formula  space group  case  method  result  lab value
Zr2TiN3  P21/m  +1% biaxial strain in the (010) plane  PBEsol  unit-cell edge length a 5.502 angstrom; length of lattice vector b 3.130 angstrom; cell length c 7.776 angstrom; density 6.755 g cm⁻³; mean nearest-neighbor separation 2.199 angstrom; minimum first-shell coordination distance d_min of Ti 2.152 angstrom  -
ordered Al0.5Ga0.5As  Cm  Cm atomic arrangement with 44% mixed pairs  PBEsol  unit-cell edge length a 14.91 angstrom; length of lattice vector b 4.015 angstrom; cell length c 9.578 angstrom; density 4.452 g cm⁻³; mean nearest-neighbor separation 2.458 angstrom; conventional-cell β 105.8 deg  -
W2O3S3  Cmm2  -1% uniaxial strain along [010]  PBE+D3(BJ)  unit-cell edge length a 7.148 angstrom; length of lattice vector b 8.992 angstrom; cell length c 5.677 angstrom; density 4.659 g cm⁻³; mean nearest-neighbor separation 1.984 angstrom; minimum first-shell coordination distance d_min of W 1.711 angstrom  -
Al4C2Ge  R3m  external pressure of 8 GPa  LDA  unit-cell edge length a 3.147 angstrom; cell length c 31.71 angstrom; density 3.747 g cm⁻³; mean nearest-neighbor separation 2.061 angstrom; minimum first-shell coordination distance d_min of Ge 2.454 angstrom; longest center-to-vertex distance in the Ge coordination polyhedron 2.454 angstrom  -
GdRh  Pm-3m  external pressure of 4 GPa  PBE  unit-cell edge length a 3.422 angstrom; density 10.78 g cm⁻³; mean nearest-neighbor separation 2.964 angstrom  GdRh (CsCl type, Pm-3m) at ambient pressure: a = 3.44 Å
ordered Ga0.5Al0.5P  R3m  +3.6% isotropic strain within the (0001) plane  PBEsol  unit-cell edge length a 3.996 angstrom; cell length c 18.57 angstrom; density 3.078 g cm⁻³; mean nearest-neighbor separation 2.368 angstrom; minimum first-shell coordination distance d_min of Ga 2.367 angstrom; longest center-to-vertex distance in the Ga coordination polyhedron 2.421 angstrom  -
SnSi4  Cm  +2.4% biaxial strain in the (001) plane  PBEsol  unit-cell edge length a 7.076 angstrom; length of lattice vector b 4.095 angstrom; cell length c 16.38 angstrom; density 3.268 g cm⁻³; mean nearest-neighbor separation 2.410 angstrom; minimum first-shell coordination distance d_min of Sn 2.542 angstrom  -
Sn2Ge2SSe3  -  sheet  rev-vdW-DF2  unit-cell edge length a 4.006 angstrom; length of lattice vector b 4.391 angstrom; mean nearest-neighbor separation 2.591 angstrom; z_max − z_min of the atomic positions 8.341 angstrom; minimum first-shell coordination distance d_min of Ge 2.417 angstrom; longest center-to-vertex distance in the Ge coordination polyhedron 2.654 angstrom  -
Sc2AlGaN4  Cm  -  PBE  unit-cell edge length a 10.22 angstrom; length of lattice vector b 3.084 angstrom; cell length c 5.360 angstrom; density 4.830 g cm⁻³; mean nearest-neighbor separation 2.122 angstrom  -
HfZrTi2O8  P422  uniaxial strain ε = -4.5% along [110]  r²SCAN  unit-cell edge length a 5.031 angstrom; cell length c 4.903 angstrom; density 6.622 g cm⁻³; mean nearest-neighbor separation 1.914 angstrom; minimum first-shell coordination distance d_min of O 1.867 angstrom; longest center-to-vertex distance in the O coordination polyhedron 1.875 angstrom  -
In2AlAsBi2  P3m1  at 2 GPa  PBEsol  unit-cell edge length a 4.450 angstrom; cell length c 10.91 angstrom; density 6.650 g cm⁻³; mean nearest-neighbor separation 2.647 angstrom; avg. NN distance at the Bi site (4 neighbors) 2.785 angstrom  -
SrPbZr2O6  Pmm2  external pressure of 5 GPa  PBE  unit-cell edge length a 4.117 angstrom; length of lattice vector b 8.264 angstrom; cell length c 4.199 angstrom; density 6.662 g cm⁻³; mean nearest-neighbor separation 2.152 angstrom; minimum first-shell coordination distance d_min of Sr 2.702 angstrom  -